aqueous species Ta(C3H4O3)(OH)4⁻, distorted octahedral, singlet, ligand bound by 1 alcohol O and 1 carboxyl O; ligand, in any protonation state: L-lactate by ωB97M-V/SMD//B3LYP-D4 with no outer waters -> Wiberg bond order from Ta to the ligand's alcohol O 0.82, Wiberg index of the tantalum–carboxyl oxygen bond 0.42, lowest Ta–OH Wiberg bond index 0.76, maximum Ta–OH Wiberg bond index 0.82
adsorbate-free 4H-SiC(11-20) surface, C atom (bonded to 2 O and C, and to C of the surface) of intact adsorbed acetic acid, surface coverage 0.93 nm⁻² by r2SCAN ΔSCF on r2SCAN+rVV10 geometries (remark: at best metastable, as a reacted form is lower) -> C 1s binding energy (referenced to the vacuum level of the adsorbate-free surface, calibrated to one measured line) 293.48 eV, ΔE_B(C 1s) relative to the substrate line 5.67 eV, initial-state component of the C 1s binding energy shift with respect to the substrate line 4.55 eV, final-state (screening) contribution to the C 1s binding energy shift from the substrate line 1.12 eV
wurtzite GaN (P63mc), Ge on Ga's site next to Mg on Ga's site, charge 0, atom: Ge with 4 N at 1.84 to 1.90 Å, part of the defect by r2SCAN -> ground-state Bader charge of Ge 2.02 e
reaction CH2C(CH2)NC* → CH2CCH2* + CN* on Ni-terminated δ-Ni2Si(100) (axes b < a < c) precovered with 7.6 Si per nm², lateral cell area: 1.05 nm² by r2SCAN+rVV10//rev-vdW-DF2 (remark: not checked against measurements) -> reaction energy with each species adsorbed separately -0.02 eV
zinc-blende SiGe (F-43m), Cr on Si's site, an ordered alloy, charge -1, spin 3/2, about C3v symmetry, nucleus: Si with 4 Ge at 2.37 to 2.40 Å, 4.07 Å from the atom with the most spin, mean of 3 alike by DD-PBE0 on HSE06 geometries (remark: may be spin-contaminated; the isotropic part lacks core polarization) -> isotropic ²⁹Si hyperfine parameter A_iso -14.5 MHz, ²⁹Si anisotropic hyperfine parameter b (with A∥ = a + 2b) -0.87 MHz
zinc-blende GaAs (F-43m), Be on Ga's site next to a vacancy of Ga, net spin 2 μB at charge -2 and 1 μB at charge -3 by HSE06 (remark: the pair isn't bound at some charges; such values missed their lab check) -> E(q = -2, R_eq of q = -3) − E(q = -2, R_eq of q = -2) 0.13 eV, Huang–Rhys factor on the q = -2 potential energy surface, starting from the q = -3 structure 11, effective mode energy in charge state -2, one-dimensional -2/-3 configuration coordinate 11 meV, E(q = -3, R_eq of q = -2) − E(q = -3, R_eq of q = -3) 0.22 eV, Huang–Rhys factor on the q = -3 potential energy surface, starting from the q = -2 structure 16, effective mode energy in charge state -3, one-dimensional -2/-3 configuration coordinate 13 meV
Ti(OiPr)4 adsorbed on hydroxylated β-Ga2O3(010), with 5.8 terminal OH and 5.8 bridging OH per nm², non-dissociative adsorption, θ = 0.49 nm⁻² by HSE06-D3//r2SCAN+rVV10 (remark: not checked against measurements) -> E_slab+ads − E_slab − E_ads,free -1.89 eV
clean rutile SnO2(110) slab, ordered monolayer of the alcohol C8H18O (R-OH → RO* + H*, R = octyl, H* on a surface anion), grafting density 2.33 molecules/nm², 1 per simulation cell by optB88-vdW on rev-vdW-DF2 geometries (remark: this kind of calculation missed its lab check; sensitive to the slab's thickness; such changes were mostly too negative) -> ΔΦ (vacuum level shift, no band bending) -1.24 eV
tetragonal SrTiO3 (I4/mcm), Ir on Ti's site, charge 0, spin 1/2, about C1 symmetry, nucleus: Ti with 6 O at 1.88 to 2.03 Å, 3.91 Å from the atom with the most spin, mean of 2 alike by DD-PBE0 on HSE06 geometries (remark: hardly checked against measurements for such a metal; some of the distortion may be the host's own) -> isotropic part of the ⁴⁷Ti hyperfine tensor 0.84 MHz, dipolar hyperfine constant T for ⁴⁷Ti (A∥ = a_iso + 2T) 0.11 MHz
bare Ge(100), with buckled dimers (p(2×2)), C atom (in C6H18HfN3; bonded to 3 H and N; C-N 1.45 Å; one of 2 alike) of the adsorbed product of the step Hf(NMe2)3* → Hf(NMe2)2* + NMe2* (earlier: Hf(NMe2)4 dissociates at its bond to NMe2), coverage 0.78 per nm² by r2SCAN+rVV10 (remark: the product may have lower forms) -> shortest C–H bond 1.09 Å, maximum bond distance r_max(C–H) 1.10 Å, vertical offset Δz from the highest non-H atom of the pre-adsorption surface 2.1 Å
hydroxylated α-Al2O3(0001), with 15.3 bridging OH per nm², then modified (OH replaced by Br: 0.7 per nm²), recoil ejection of Br from the surface, outermost Br atom with 1 Br-Al bond to the surface, recoil along the outward surface normal, 1.37 nm² cell, 0 K by RPBE on r2SCAN geometries (remark: not checked against measurements) -> unrelaxed removal energy of neutral Br (all atoms fixed) 4.23 eV
clean NiSi(010) (Pnma setting, b the shortest axis), intact adsorbed PCl3, surface coverage 0.89 nm⁻² by r2SCAN on r2SCAN+rVV10 geometries (remark: the thin slab distorts; the surface is metastable, as it has a lower form; at best metastable, as a reacted form is lower) -> WF after adsorption 5.07 eV